| Compound | Symmetry | System | Method | Remark | Result |
|---|---|---|---|---|---|
| Mg-doped monoclinic HfO$_{2}$ (P21/c) with 3.12% of cation sites doped, charge-compensating O vacancies on 1.56% of O sites and uncompensated O vacancies on a further 3.12% | - | 0 GPa, Hf$_{31}$MgO$_{61}$ quasirandom supercell, single configuration | r2SCAN+rVV10 | not checked against measurements | smallest pseudocubic lattice constant 5.089 Å; intermediate edge length of the pseudocubic cell 5.171 Å; long-axis lattice parameter of the pseudocubic cell 5.244 Å |
| α-cristobalite SiO2(101) with 4.9 single silanols per nm², then modified (added HCl: 0.6 per nm²) | - | recoil ejection of H2O from the surface, kick along the outward normal to the group H2O as a whole, which has no covalent bonds to the surface and whose O lies 0.34 Å below the highest atom, 1.63 nm² cell at 0 K | r2SCAN+rVV10 on r2SCAN geometries | not checked against measurements | energy cost of removing a neutral H$_{2}$O group with both fragment and surface held rigid 0.78 eV |
| ordered Ga$_{0.25}$Al$_{0.75}$P | P-43m | Ta in an interstitial position ($\mathrm{Ta_{i}}$), alloy with ordered site occupancies | HSE | a lower state may be missing; spin-orbit coupling matters here, and is left out; less sure for a partly filled d or f shell; this method missed its lab check | (+/2+) level relative to the valence band maximum 1.07 eV; (+/2+) level's depth below the conduction band minimum 1.24 eV; (0/+) level relative to the valence band maximum 1.80 eV; donor ionization energy (0/+) 0.50 eV |
| aminated (001) surface of monoclinic HfO$_{2}$ with 3.8 bridging NH$_{2}$ and 3.8 bridging OH groups per nm² | - | C atom (bonded to 3 H and C) of intact adsorbed EtOH, adsorbate coverage of 0.95 per nm² | HSE06 ΔSCF on r2SCAN+rVV10 geometries | its lab check passed, but had no case like this; the surface is metastable, as it has a lower form | C 1s core ionization energy (relative to the vacuum level of the surface with no adsorbate, calibrated using one experimental peak) 290.51 eV |
| Ge DB with Ge_2O backbonding near the SiO$_{2}$/Ge(001) interface | - | 0.6 Å into the Ge from interface 1, total charge 0, reaction: Ge• + HCl → Ge-Cl + H | LC-ωPBE | one path at one site in one model; a route with other bond changes is lower; the released atom ends up bonded, not free; an end point may not be fully relaxed; may include a change elsewhere in the stack; more than one step, with one saddle converged; not checked against measurements | saddle-point energy relative to the neutral dangling bond and HCl at infinite separation 2.24 eV |
| NO/Rh(100) | - | in-plane cell area 1.16 nm² | optB88-vdW//rev-vdW-DF2 | at best metastable in rev-vdW-DF2; a forced packing, past saturation | E$_{ads}$ per adsorbate at 15.5 nm⁻² (average, negative = bound) -1.80 eV |
| gas-phase reaction W(CH$_{3}$O)Cl$_{4}$ + CH$_{3}$OH → W(CH$_{3}$O)$_{2}$Cl$_{3}$ + HCl | - | - | transition-state theory with Eckart tunneling on ωB97M-V//ωB97X-D3(BJ) | this method missed its lab check on rates; overstated, as the saddle lies below the reactants; strong spin-orbit coupling is left out | log10 of the bimolecular rate constant in cm³/(molecule·s) at 100 °C (high-pressure limit) -12.5; log10 of the bimolecular rate constant in cm³/(molecule·s) at 200 °C (high-pressure limit) -13.0; log10 of the bimolecular rate constant in cm³/(molecule·s) at 300 °C (high-pressure limit) -13.3; log10 of the bimolecular rate constant in cm³/(molecule·s) at 400 °C (high-pressure limit) -13.4 |
| adsorbed V monomer on the clean (001) surface of beta-Mo$_{2}$N | - | - | transition-state theory on rev-vdW-DF2 | the same calculation in r2SCAN+rVV10 missed its lab check on barriers | single-path hopping rate in the most favorable direction at 25 °C 73 s⁻¹; single-path hopping rate in the most favorable direction at 100 °C 10000 s⁻¹; single-path hopping rate in the most favorable direction at 250 °C 3e+06 s⁻¹; single-path hopping rate in the most favorable direction at 400 °C 6.9e+07 s⁻¹ |